Calculated properties

Within r²SCAN, from the optical spectrum, tetragonal Li3Mg2Si5 [P4/mmm, no. 123] is found to have a Drude plasma energy ħω_p of 7.98 eV.

Within r²SCAN, from the optical spectrum, cubic Cu9Zn2Si2 [I-43m, no. 217] is found to have a Drude plasma energy ħω_p of 4.34 eV.

Within r²SCAN, from the optical spectrum, tetragonal Sr8MnGe [P4/nmm, no. 129] (wavelength: 555, thickness: 10) is found to have a Drude plasma energy ħω_p of 1.29 eV.

Within r²SCAN, from the optical spectrum, tetragonal RbIr2B2 [I4/mmm, no. 139] is found to have a Drude plasma energy ħω_p of 3.47 eV.

Within r²SCAN, from the optical spectrum, La2Cd17 [R-3m] is found to have a Drude plasma energy ħω_p of 3.69 eV.

Within r²SCAN+rVV10, from the optical spectrum, cubic In6SnS8 [Fm-3m, no. 225] is found to have a Drude plasma energy ħω_p of 5.05 eV.

tetragonal KTlPb [P4/nmm, no. 129] was studied in r²SCAN, from the optical spectrum, where its Drude plasma energy ħω_p equals 3.34 eV.

Within r²SCAN, from the optical spectrum, cubic TiMoRe2 [Fm-3m, no. 225] is found to have a Drude plasma energy ħω_p of 3.93 eV.

cubic Hf3ON3 [Pm-3m, no. 221] was studied in r²SCAN, from the optical spectrum, where its Drude plasma energy ħω_p equals 5.29 eV.

Within r²SCAN, from the optical spectrum, hexagonal Mg2SiB6 [P6/mmm, no. 191] is found to have a Drude plasma energy ħω_p of 6.91 eV.

CaMg2Rh [Pnma] was studied in r²SCAN, from the optical spectrum, where its Drude plasma energy ħω_p equals 3.80 eV.

Within r²SCAN, from the optical spectrum, rhombohedral Ca6Ta7N14 [R-3, no. 148] is found to have a Drude plasma energy ħω_p of 3.45 eV.

Within r²SCAN+rVV10, from the optical spectrum, trigonal Sc3AsSeS [P3m1, no. 156] is found to have a Drude plasma energy ħω_p of 3.97 eV.